DFT results

Calculations on an O atom (bonded to 1 Ga and 2 Zn; 3.00 Å from the defect) at an O vacancy holding one H (charge +1; as H on metal; the missing O was bonded to 1 Ga and 3 Zn; nearest metals Ga at 1.8 Å, Zn at 2.1 Å, Zn at 2.4 Å, Zn at 2.5 Å and In at 3.2 Å) in In-Ga-Zn oxide (amorphous, 3:2:1 metal atomic ratio) with HSE06 on r2SCAN geometries (remark: such values missed their lab check; a learned potential made the glass) yield a ¹⁷O quadrupole coupling constant (C_Q) of 4.46 MHz.
With LAK on r2SCAN geometries, we obtain for an O atom (bonded to 3 Ga; 3.19 Å from the defect) at interstitial H (charge +1; as a hydroxyl; nearest metals Ga at 2.3 Å, Ga at 2.5 Å, Ga at 2.6 Å, Ga at 2.7 Å and Ga at 2.9 Å) in amorphous indium-gallium oxide (1:5 In:Ga) (remark: such values missed their lab check; a learned potential made the glass) a ¹⁷O quadrupole coupling constant (C_Q) of 4.69 MHz.
With HSE06 on r2SCAN geometries, we obtain for an O atom (bonded to 4 Zn; 3.82 Å from the defect) at interstitial H (charge -1; as a hydroxyl; nearest metals Zn at 2.5 Å, Ga at 2.7 Å, Zn at 2.7 Å, In at 2.9 Å and In at 2.9 Å) in In-Ga-Zn oxide (amorphous, 2:1:3 metal atomic ratio) (remark: such values missed their lab check; a learned potential made the glass; it may ionize in a larger cell; metals trap two of the electrons, and in HSE06 such forms are almost never as stable as charge +1; includes a lasting rearrangement of the glass) a ¹⁷O quadrupole coupling constant (C_Q) of -1.44 MHz.
Calculations on an O atom (bonded to 2 In and 1 Ga; 2.65 Å from the defect) at an O vacancy holding two H (charge +2; as one H on metal and a hydroxyl; the missing O was bonded to 3 Ga; nearest metals Ga at 1.5 Å, Zn at 2.9 Å, Ga at 3.0 Å, Ga at 3.0 Å and Ga at 3.0 Å) in In-Ga-Zn oxide (amorphous, 1:4:1 metal atomic ratio) with LAK on r2SCAN geometries (remark: such values missed their lab check; a learned potential made the glass; includes a lasting rearrangement of the glass) yield a ¹⁷O quadrupole coupling constant (C_Q) of 4.71 MHz.
Calculations on an O atom (bonded to 1 In, 1 Ga and 1 Zn; 2.86 Å from the defect) at an O vacancy holding one H (charge -1; as H on metal; the missing O was bonded to 2 In, 1 Ga and 1 Zn; nearest metals In at 2.1 Å, Zn at 2.1 Å, Ga at 2.3 Å, In at 2.9 Å and Ga at 3.4 Å) in In-Ga-Zn oxide (amorphous, 2:3:1 metal atomic ratio) with r2SCAN meta-GGA (remark: such values missed their lab check; a learned potential made the glass; it may ionize in a larger cell; metals trap two of the electrons, and in HSE06 such forms are almost never as stable as charge +1) yield a ¹⁷O quadrupole coupling constant (C_Q) of 4.12 MHz and a quadrupolar asymmetry of 0.46.
With LAK on r2SCAN geometries, we obtain for an O atom (bonded to 3 In and 1 Zn; 3.88 Å from the defect) at an O vacancy holding two H (charge 0; as two H on metals; the missing O was bonded to 2 In and 1 Zn; nearest metals Zn at 1.9 Å, In at 2.2 Å, In at 2.4 Å, Zn at 3.2 Å and In at 3.4 Å) in amorphous indium-zinc oxide (5:1 In:Zn) (remark: such values missed their lab check; a learned potential made the glass; the structure isn't a minimum in HSE06) a ¹⁷O quadrupole coupling constant (C_Q) of 1.56 MHz.
Calculations on an O atom (bonded to 1 In and 3 Zn at 1.94 to 2.10 Å) in amorphous indium-zinc oxide (1:3 In:Zn) (quenched structure 5, no defects) with r2SCAN meta-GGA (remark: such values missed their lab check; a learned potential made the glass) yield a ¹⁷O quadrupole coupling constant (C_Q) of 1.19 MHz and a quadrupolar asymmetry of 0.83.
With HSE06 on r2SCAN geometries, we obtain for an O atom (bonded to 2 In and 1 Zn at 1.99 to 2.18 Å) in amorphous indium-zinc oxide (2:1 In:Zn) (quenched structure 8, no defects) (remark: such values missed their lab check; a learned potential made the glass) a ¹⁷O quadrupole coupling constant (C_Q) of 3.19 MHz.
With LAK on r2SCAN geometries, we obtain for an O atom (bonded to 2 In, 1 Ga and 1 Zn; to 2 In and 1 Ga without the defect; 3.53 Å from the defect) at interstitial H (charge -1; as a hydroxyl; nearest metals In at 2.7 Å, In at 2.9 Å, Ga at 3.1 Å, Ga at 3.2 Å and In at 3.2 Å) in In-Ga-Zn oxide (amorphous, 1:2:1 metal atomic ratio) (remark: such values missed their lab check; a learned potential made the glass; metals trap two of the electrons, and in HSE06 such forms are almost never as stable as charge +1; includes a lasting rearrangement of the glass) a ¹⁷O quadrupole coupling constant (C_Q) of -3.59 MHz.
Calculations on an O atom (bonded to 1 In and 3 Zn; 3.13 Å from the defect) at an O vacancy with one H 2.2 Å away (charge -1; as H on metal; the missing O was bonded to 4 Zn; the metals nearest to the vacant site are Zn at 1.6 Å, Zn at 1.6 Å, Zn at 1.9 Å, Zn at 2.3 Å and Zn at 3.4 Å) in amorphous indium-zinc oxide (1:5 In:Zn) with HSE06 on r2SCAN geometries (remark: such values missed their lab check; a learned potential made the glass; it may ionize in a larger cell; metals trap two of the electrons, and in HSE06 such forms are almost never as stable as charge +1) yield a ¹⁷O quadrupole coupling constant (C_Q) of -2.42 MHz.
With r2SCAN meta-GGA, we obtain for an O atom (bonded to 4 Zn; 3.23 Å from the defect) at an O vacancy (charge 0; the missing O was bonded to 2 In and 2 Zn; nearest metals In at 1.7 Å, Zn at 1.7 Å, In at 2.4 Å, Zn at 2.7 Å and Zn at 3.1 Å) in In-Ga-Zn oxide (amorphous, 5:1:6 metal atomic ratio) (remark: such values missed their lab check; a learned potential made the glass) a ¹⁷O quadrupole coupling constant (C_Q) of 2.29 MHz and a quadrupolar asymmetry of 0.64.
With r2SCAN meta-GGA, we obtain for an O atom (bonded to 4 In; to 3 In without the defect; 2.93 Å from the defect) at an O vacancy (charge +2; the missing O was bonded to 2 In and 2 Zn; nearest metals In at 2.0 Å, In at 2.2 Å, Zn at 2.6 Å, Zn at 2.9 Å and Zn at 3.1 Å) in In-Ga-Zn oxide (amorphous, 3:1:1 metal atomic ratio) (remark: such values missed their lab check; a learned potential made the glass; includes a lasting rearrangement of the glass) a ¹⁷O quadrupole coupling constant (C_Q) of 3.75 MHz and a quadrupolar asymmetry of 0.58.
With r2SCAN meta-GGA, we obtain for an O atom (bonded to 1 Ga and 2 Zn; 2.64 Å from the defect) at an O vacancy holding one H (charge +1; as H on metal; the missing O was bonded to 2 Ga and 1 Zn; nearest metals Ga at 1.9 Å, Ga at 2.0 Å, Zn at 2.6 Å, Zn at 3.0 Å and Zn at 3.4 Å) in amorphous Ga-Zn oxide (Ga:Zn = 1:5) (remark: such values missed their lab check; a learned potential made the glass) a ¹⁷O quadrupole coupling constant (C_Q) of 5.36 MHz and a quadrupolar asymmetry of 0.85.
With r2SCAN meta-GGA, we obtain for an O atom (bonded to 3 Ga; 3.03 Å from the defect) at an O vacancy (charge +2; the missing O was bonded to 1 In and 2 Ga; nearest metals Ga at 1.7 Å, Ga at 1.8 Å, In at 2.1 Å, Ga at 2.9 Å and Ga at 3.2 Å) in amorphous In-Ga oxide (In:Ga = 1:1) (remark: such values missed their lab check; a learned potential made the glass; includes a lasting rearrangement of the glass) a ¹⁷O quadrupole coupling constant (C_Q) of 5.53 MHz and a quadrupolar asymmetry of 0.33.
With LAK on r2SCAN geometries, we obtain for an O atom (bonded to 2 In and 1 Zn; to 3 In and 1 Zn without the defect; 3.85 Å from the defect) at an O vacancy with one H 4.0 Å away (charge -1; as H on metal; the missing O was bonded to 1 In, 1 Ga and 1 Zn; the metals nearest to the vacant site are Ga at 1.4 Å, In at 1.7 Å, Zn at 2.2 Å, Zn at 3.3 Å and In at 3.5 Å) in InGaZnO<sub>4</sub> in the amorphous phase (remark: such values missed their lab check; a learned potential made the glass; metals trap two of the electrons, and in HSE06 such forms are almost never as stable as charge +1) a ¹⁷O quadrupole coupling constant (C_Q) of 3.84 MHz.
Calculations on an O atom (bonded to 2 In and 2 Zn; 2.80 Å from the defect) at an O vacancy (charge 0; the missing O was bonded to 2 In, 1 Ga and 1 Zn; nearest metals In at 1.7 Å, In at 1.9 Å, Zn at 2.6 Å, Ga at 3.2 Å and Ga at 3.3 Å) in In-Ga-Zn oxide (amorphous, 5:1:3 metal atomic ratio) with r2SCAN meta-GGA (remark: such values missed their lab check; a learned potential made the glass) yield a ¹⁷O quadrupole coupling constant (C_Q) of 2.91 MHz and a quadrupolar asymmetry of 0.06.
Calculations on an O atom (bonded to 2 In and 1 Ga; 3.98 Å from the defect) at an O vacancy holding one H (charge +1; as H on metal; the missing O was bonded to 4 In; nearest metals In at 2.2 Å, In at 2.2 Å, In at 2.4 Å, In at 2.6 Å and In at 3.6 Å) in amorphous indium-gallium oxide (2:1 In:Ga) with HSE06 on r2SCAN geometries (remark: such values missed their lab check; a learned potential made the glass; the sign means little, as η is near 1) yield a ¹⁷O quadrupole coupling constant (C_Q) of 4.22 MHz.
Calculations on an O atom (bonded to 3 Ga; 3.93 Å from the defect) at interstitial H (charge -1; as a hydroxyl; nearest metals Ga at 2.4 Å, Ga at 2.6 Å, Zn at 2.6 Å, Ga at 2.7 Å and Zn at 2.9 Å) in amorphous gallium-zinc oxide (5:1 Ga:Zn) with HSE06 on r2SCAN geometries (remark: such values missed their lab check; a learned potential made the glass; metals trap two of the electrons; includes a lasting rearrangement of the glass) yield a ¹⁷O quadrupole coupling constant (C_Q) of 2.34 MHz.
Calculations on an O atom (bonded to 1 Ga and 2 Zn; 3.68 Å from the defect) at an O vacancy (charge 0; the missing O was bonded to 1 Ga and 2 Zn; nearest metals Ga at 1.5 Å, Zn at 1.5 Å, Zn at 2.1 Å, Ga at 3.2 Å and Zn at 3.4 Å) in amorphous gallium-zinc oxide (1:2 Ga:Zn) with LAK on r2SCAN geometries (remark: such values missed their lab check; a learned potential made the glass; the sign means little, as η is near 1) yield a ¹⁷O quadrupole coupling constant (C_Q) of -3.99 MHz.
With HSE06 on r2SCAN geometries, we obtain for an O atom (bonded to 2 Ga and 1 Zn at 1.80 to 1.98 Å) in amorphous Ga-Zn oxide (Ga:Zn = 1:1) (defect-free, quenched sample 4) (remark: such values missed their lab check; a learned potential made the glass) a ¹⁷O quadrupole coupling constant (C_Q) of 4.79 MHz.
With HSE06 on r2SCAN geometries, we obtain for an O atom (bonded to 4 Zn at 1.92 to 2.10 Å) in In-Ga-Zn oxide (amorphous, 1:3:6 metal atomic ratio) (quenched structure 5, no defects) (remark: such values missed their lab check; a learned potential made the glass) a ¹⁷O quadrupole coupling constant (C_Q) of -1.69 MHz.
Calculations on an O atom (bonded to 2 In and 1 Ga; 2.58 Å from the defect) at an O vacancy holding two H (charge 0; as two H on metals; the missing O was bonded to 2 In, 1 Ga and 1 Zn; nearest metals In at 2.0 Å, In at 2.2 Å, Ga at 2.3 Å, Zn at 2.8 Å and Ga at 3.3 Å) in amorphous In-Ga-Zn oxide (In:Ga:Zn = 3:1:2) with r2SCAN meta-GGA (remark: such values missed their lab check; a learned potential made the glass; includes a lasting rearrangement of the glass) yield a ¹⁷O quadrupole coupling constant (C_Q) of 5.10 MHz and a quadrupolar asymmetry of 0.52.
Calculations on an O atom (bonded to 3 Ga; 2.33 Å from the defect) at an O vacancy (charge +2; the missing O was bonded to 4 Ga; nearest metals Ga at 2.1 Å, Ga at 2.2 Å, Ga at 2.3 Å, Ga at 2.5 Å and Ga at 3.4 Å) in Ga<sub>2</sub>O<sub>3</sub> in the amorphous phase with r2SCAN meta-GGA (remark: such values missed their lab check; a learned potential made the glass) yield a ¹⁷O quadrupole coupling constant (C_Q) of 7.61 MHz and a quadrupolar asymmetry of 0.41.
Calculations on an O atom (bonded to 2 In and 1 Ga at 1.85 to 2.11 Å) in In-Ga-Zn oxide (amorphous, 10:1:1 metal atomic ratio) (quenched structure 7, no defects) with HSE06 on r2SCAN geometries (remark: such values missed their lab check; a learned potential made the glass) yield a ¹⁷O quadrupole coupling constant (C_Q) of 5.05 MHz.
Calculations on an O atom (bonded to 4 In at 2.17 to 2.31 Å) in amorphous indium-gallium oxide (3:1 In:Ga) (quenched structure 6, no defects) with HSE06 on r2SCAN geometries (remark: such values missed their lab check; a learned potential made the glass) yield a ¹⁷O quadrupole coupling constant (C_Q) of -1.89 MHz.